Computed values

Within r²SCAN, ZrRhCu intermetallic [Cmcm, orthorhombic] is found to have a plasma frequency of 3.89 eV, a rms Fermi velocity of 3.78 ×10⁵ m/s, a resistivity times mean free path of 13.7 ×10⁻¹⁶ Ω m², a lowest plasma frequency of 3.62 eV, a highest plasma frequency of 4.05 eV and a resistivity times mean free path along best axis of 12.4 ×10⁻¹⁶ Ω m².
Pd3CuAl intermetallic [Cmcm, orthorhombic] was studied in r²SCAN, where its plasma frequency equals 5.65 eV, its rms Fermi velocity equals 7.73 ×10⁵ m/s, its resistivity times mean free path equals 12.7 ×10⁻¹⁶ Ω m², its lowest plasma frequency equals 5.35 eV, its highest plasma frequency equals 5.94 eV and its resistivity times mean free path along best axis equals 12.0 ×10⁻¹⁶ Ω m².
Hf4NiPt intermetallic [I422, tetragonal] was studied in r²SCAN, where its plasma frequency equals 2.05 eV, its rms Fermi velocity equals 2.14 ×10⁵ m/s, its resistivity times mean free path equals 27.7 ×10⁻¹⁶ Ω m², its lowest plasma frequency equals 1.73 eV, its highest plasma frequency equals 2.59 eV and its resistivity times mean free path along best axis equals 20.3 ×10⁻¹⁶ Ω m².
WFe4Ru intermetallic [F-43m, cubic] was studied in r²SCAN, where its plasma frequency equals 2.97 eV, its rms Fermi velocity equals 2.08 ×10⁵ m/s, its resistivity times mean free path equals 14.8 ×10⁻¹⁶ Ω m² and its spin polarisation of current equals 55 %.
Within r²SCAN, Sr2Pd6BiSb [C2/m] is found to have a plasma frequency of 3.50 eV, a rms Fermi velocity of 5.29 ×10⁵ m/s, a resistivity times mean free path of 22.1 ×10⁻¹⁶ Ω m², a lowest plasma frequency of 3.14 eV, a highest plasma frequency of 3.68 eV and a resistivity times mean free path along best axis of 19.5 ×10⁻¹⁶ Ω m².
Y3MgPd4 intermetallic [P4/mmm, tetragonal] was studied in r²SCAN, where its plasma frequency equals 5.17 eV, its rms Fermi velocity equals 6.49 ×10⁵ m/s, its resistivity times mean free path equals 12.3 ×10⁻¹⁶ Ω m², its lowest plasma frequency equals 5.03 eV, its highest plasma frequency equals 5.43 eV and its resistivity times mean free path along best axis equals 11.0 ×10⁻¹⁶ Ω m².
Within r²SCAN, Sc6AsP3 [P21/m] is found to have a plasma frequency of 1.71 eV, a rms Fermi velocity of 1.95 ×10⁵ m/s, a resistivity times mean free path of 34.7 ×10⁻¹⁶ Ω m², a lowest plasma frequency of 1.21 eV, a highest plasma frequency of 2.18 eV and a resistivity times mean free path along best axis of 22.8 ×10⁻¹⁶ Ω m².
Within r²SCAN, Sr2Rh4Sn3Ge (strontium rhodium tin germanide) [P-4m2, tetragonal] is found to have a plasma frequency of 3.62 eV, a rms Fermi velocity of 4.84 ×10⁵ m/s, a resistivity times mean free path of 19.2 ×10⁻¹⁶ Ω m², a lowest plasma frequency of 2.08 eV, a highest plasma frequency of 4.18 eV and a resistivity times mean free path along best axis of 14.5 ×10⁻¹⁶ Ω m².
Pd4PtAu3 intermetallic [I4/mmm, tetragonal] was studied in r²SCAN, where its plasma frequency equals 5.53 eV, its rms Fermi velocity equals 5.13 ×10⁵ m/s, its resistivity times mean free path equals 10.8 ×10⁻¹⁶ Ω m², its lowest plasma frequency equals 5.27 eV, its highest plasma frequency equals 5.66 eV and its resistivity times mean free path along best axis equals 10.1 ×10⁻¹⁶ Ω m².
type-I clathrate Si23Sr4 was studied in r²SCAN, where its plasma frequency equals 1.96 eV, its rms Fermi velocity equals 2.56 ×10⁵ m/s and its resistivity times mean free path equals 35.5 ×10⁻¹⁶ Ω m².
Within r²SCAN, Ca3Au9Zn2 intermetallic [Immm, orthorhombic] is found to have a plasma frequency of 4.90 eV, a rms Fermi velocity of 7.49 ×10⁵ m/s, a resistivity times mean free path of 16.9 ×10⁻¹⁶ Ω m², a lowest plasma frequency of 4.81 eV, a highest plasma frequency of 4.98 eV and a resistivity times mean free path along best axis of 16.3 ×10⁻¹⁶ Ω m².
SrGaAl3 intermetallic [I4mm, tetragonal] was studied in r²SCAN, where its plasma frequency equals 4.17 eV, its rms Fermi velocity equals 7.43 ×10⁵ m/s, its resistivity times mean free path equals 22.4 ×10⁻¹⁶ Ω m², its lowest plasma frequency equals 2.54 eV, its highest plasma frequency equals 4.78 eV and its resistivity times mean free path along best axis equals 17.8 ×10⁻¹⁶ Ω m².
Y4Mg5Co2 intermetallic [P2/m, monoclinic] was studied in r²SCAN, where its plasma frequency equals 2.46 eV, its rms Fermi velocity equals 2.91 ×10⁵ m/s, its resistivity times mean free path equals 27.1 ×10⁻¹⁶ Ω m², its lowest plasma frequency equals 1.71 eV, its highest plasma frequency equals 2.81 eV and its resistivity times mean free path along best axis equals 21.3 ×10⁻¹⁶ Ω m².
HfCoRhZn [F-43m] was studied in r²SCAN, where its plasma frequency equals 3.07 eV, its rms Fermi velocity equals 4.23 ×10⁵ m/s and its resistivity times mean free path equals 24.2 ×10⁻¹⁶ Ω m².
La5Ni2Si (lanthanum nickel silicide) [I4/mcm, tetragonal] was studied in r²SCAN, where its plasma frequency equals 2.39 eV, its rms Fermi velocity equals 2.95 ×10⁵ m/s, its resistivity times mean free path equals 27.2 ×10⁻¹⁶ Ω m², its lowest plasma frequency equals 1.63 eV, its highest plasma frequency equals 2.69 eV and its resistivity times mean free path along best axis equals 22.4 ×10⁻¹⁶ Ω m².
MgMn3Fe3P4 [P-6m2] was studied in r²SCAN, where its plasma frequency equals 2.09 eV, its rms Fermi velocity equals 2.62 ×10⁵ m/s, its resistivity times mean free path equals 34.9 ×10⁻¹⁶ Ω m², its lowest plasma frequency equals 1.89 eV, its highest plasma frequency equals 2.45 eV and its resistivity times mean free path along best axis equals 25.4 ×10⁻¹⁶ Ω m².
Within r2SCAN+rVV10, AsBi2TeY4 [P2/m, monoclinic] is found to have a plasma frequency of 3.51 eV, a rms Fermi velocity of 7.38 ×10⁵ m/s, a resistivity times mean free path of 29.7 ×10⁻¹⁶ Ω m², a lowest plasma frequency of 3.41 eV, a highest plasma frequency of 3.56 eV and a resistivity times mean free path along best axis of 28.7 ×10⁻¹⁶ Ω m².
Within r²SCAN, TiMnCoGa intermetallic [Pmmm, orthorhombic] is found to have a plasma frequency of 1.91 eV, a rms Fermi velocity of 2.66 ×10⁵ m/s, a resistivity times mean free path of 38.4 ×10⁻¹⁶ Ω m², a lowest plasma frequency of 1.64 eV, a highest plasma frequency of 2.22 eV and a resistivity times mean free path along best axis of 29.4 ×10⁻¹⁶ Ω m².
Ta2Rh6B (tantalum rhodium boride) [Fm-3m, cubic] was studied in r²SCAN, where its plasma frequency equals 3.15 eV, its rms Fermi velocity equals 3.10 ×10⁵ m/s and its resistivity times mean free path equals 16.5 ×10⁻¹⁶ Ω m².
UAuSn intermetallic [P63/mmc, hexagonal] was studied in r²SCAN, where its plasma frequency equals 1.74 eV, its rms Fermi velocity equals 2.96 ×10⁵ m/s, its resistivity times mean free path equals 51.2 ×10⁻¹⁶ Ω m², its lowest plasma frequency equals 1.60 eV, its highest plasma frequency equals 1.81 eV and its resistivity times mean free path along best axis equals 49.4 ×10⁻¹⁶ Ω m².
Co3Ta2S8 (cobalt tantalum sulfide) [Pbam, orthorhombic] was studied in r²SCAN, where its plasma frequency equals 0.96 eV, its rms Fermi velocity equals 1.78 ×10⁵ m/s, its resistivity times mean free path equals 101 ×10⁻¹⁶ Ω m², its lowest plasma frequency equals 0.52 eV, its highest plasma frequency equals 1.46 eV and its resistivity times mean free path along best axis equals 47.0 ×10⁻¹⁶ Ω m².
Mg3RhPt2In3 intermetallic [P-62m, hexagonal] was studied in r²SCAN, where its plasma frequency equals 4.73 eV, its rms Fermi velocity equals 6.71 ×10⁵ m/s, its resistivity times mean free path equals 15.7 ×10⁻¹⁶ Ω m², its lowest plasma frequency equals 3.99 eV, its highest plasma frequency equals 5.06 eV and its resistivity times mean free path along best axis equals 14.8 ×10⁻¹⁶ Ω m².
Sr3UZr2N6 (strontium uranium zirconium nitride) [C2/m, monoclinic] was studied in r²SCAN, where its plasma frequency equals 2.41 eV, its rms Fermi velocity equals 3.93 ×10⁵ m/s, its resistivity times mean free path equals 34.3 ×10⁻¹⁶ Ω m², its lowest plasma frequency equals 2.31 eV, its highest plasma frequency equals 2.60 eV and its resistivity times mean free path along best axis equals 31.8 ×10⁻¹⁶ Ω m².
Within r²SCAN, SrYZn2 [P4/mmm] is found to have a plasma frequency of 4.13 eV, a rms Fermi velocity of 4.76 ×10⁵ m/s, a resistivity times mean free path of 14.7 ×10⁻¹⁶ Ω m², a lowest plasma frequency of 2.17 eV, a highest plasma frequency of 4.82 eV and a resistivity times mean free path along best axis of 11.0 ×10⁻¹⁶ Ω m².